Calculated properties

Compound; Space group; Functional; Result
V3(O2)F13; #11; r²SCAN+U+rVV10; density 2.96 g/cm³
Li5Ti10VO20; I-4; r2SCAN; "density 4.24 g/cm³; energy above competing phases 38 meV/atom; cohesive energy 6.21 eV/atom; states at Fermi level 0.09 per eV per atom"
GeOsS; #31; r²SCAN+rVV10; "density 10.25 g/cm³; energy above competing phases -25 meV/atom; cohesive energy 5.57 eV/atom"
Cs4Pd; #229; r²SCAN+rVV10; "density 3.30 g/cm³; energy above competing phases 151 meV/atom; cohesive energy 1.36 eV/atom; states at Fermi level 0.38 per eV per atom"